* Fe2GeO5 (space group P-1, No. 2), elements: metals: r2SCANh energy of the cheapest swap of two unlike atoms 0.53 eV
* Ga3O3(PO4) (space group R3m, No. 160), (11-20) face: r2SCAN surface energy 1.96 J/m2
* LiNdGeO4 (space group Pbcn, No. 60): HSE06 (remark: 4f levels left out) calculated least direct gap 6.10 eV, calculated band gap with spin-orbit coupling 6.10 eV
* ScTeSe2 (space group Cmcm): r2SCAN+D4 bulk modulus 50 GPa